r2SCAN+rVV10 gives initially bare NiSi(010), in the setting Pnma, whose b is the shortest axis, after adsorbing 21.3 F per nm² (1.13 nm² cell) (remark: a rebuilt layer, which a real surface needn't reach; from a provisional projection; the starting surface has a lower form) a F-Si ICOHP (avg.), added F attached to 1 Si of -8.71 eV and an ICOBI bond index of the F–Si bonds, averaged over added F with Si coordination number 1 of 0.66.
LAK on r2SCAN geometries gives a Ga atom (bonded to 4 O; 3.66 Å from the defect) at an O vacancy holding one H (charge +1; as H on metal; the missing O was bonded to 2 Ga and 1 Zn; nearest metals Ga at 1.6 Å, Zn at 2.6 Å, Ga at 2.7 Å, Ga at 2.9 Å and Ga at 3.1 Å) in amorphous oxide with a metal composition of In:Ga:Zn = 1:2:1 (remark: such values missed their lab check; a learned potential made the glass) a NQCC C_Q for Ga-71 of -20.9 MHz.
transition-state theory on RPBE with r2SCAN+rVV10's prefactor gives Ti/Ag(111) (single adatom, B step, triangular microfacet) (remark: the same calculation in r2SCAN+rVV10 missed its lab check on barriers; the adatom is metastable, as it's lower once it enters or rearranges the surface; the prefactor is assumed, and may be tenfold off; only a scale, as the barrier is under 3 kT) a frequency per pathway of exchange descent at the step edge at 25 °C of 1.4e+12 s⁻¹, a frequency per pathway of exchange descent at the step edge at 100 °C of 1.5e+12 s⁻¹, a frequency per pathway of exchange descent at the step edge at 250 °C of 1.5e+12 s⁻¹ and a frequency per pathway of exchange descent at the step edge at 400 °C of 1.5e+12 s⁻¹.
ωB97M-V/SMD//B3LYP-D4 with no outer waters gives aqueous complex formation ([Sn(C2H9N2)(OH)(H2O)3]^2+ + C2H8N2 = [Sn(C2H8N2)(C2H9N2)(OH)]^2+ + 3 H2O) (ligand, in any protonation state: ethylenediamine) (remark: this method missed its lab check; the method's mean absolute error on like measurements is 9.3 log units) a base-10 logarithm of the binding constant K at 25 °C of 10.9 and a ΔG° of reaction at 25 °C of -62.0 kJ/mol.
r2SCAN-D4/SMD//B3LYP-D4 with 12 explicit outer waters predicts that H⁺ release from [CeCl2(H2O)6]²⁺ yielding [CeCl2(OH)(H2O)4]⁺ + H2O in water (remark: the same calculation in ωB97M-V/SMD missed its lab check; the method's mean absolute error on like measurements is 2.6 log units) has an acid dissociation exponent at 25 °C of -1.2.
ωB97M-V//ωB97X-D3(BJ) gives the gas-phase ligand exchange ScCl3 + Si(CH3)3(N(CH3)2) → Sc(N(CH3)2)Cl2 + SiCl(CH3)3 (remark: not checked against measurements; the saddle lies below the separated products) an enthalpy of the singlet transition state relative to the separated reactants at 298 K of 4.4 kJ/mol.
rev-vdW-DF2//r2SCAN+rVV10 gives the reaction O-In(NMe2)2* + H2O → O-In(NMe2)(OH)* + HNMe2 (co-reactant's ligand exchange; following O-H* + In(NMe2)3 → O-In(NMe2)2* + HNMe2; the grafted In is bonded to one O and one OH of the surface) on α-cristobalite SiO2(101) with 4.9 single silanols per nm² (1.63 nm² cell) (remark: not checked against measurements; the starting surface has a lower form) a reactant Ead (negative for exothermic adsorption) of -0.75 eV, a ΔE from infinitely separated reactants to infinitely separated products of -0.13 eV, a ΔE_rxn from separated reactants to products still adsorbed on the surface of -0.90 eV and a desorption energy of the gas-phase product of 0.77 eV.
r2SCAN on r2SCAN+rVV10 geometries gives a C atom (bonded to 3 H and Ga, and to Hf of the surface) of intact adsorbed GaMe3 on pristine monoclinic HfO2(001) (surface coverage 0.95 nm⁻²) (remark: the surface is metastable, as it has a lower form) an atoms-in-molecules (AIM) charge on C in the ground state of -0.67 e, a Bader atomic charge q(C) in the core-hole final state, hole charge counted of -1.35 e and a change in adsorbate Bader electron population from the ground state to the core-hole state (overestimates electron transfer) of 0.22.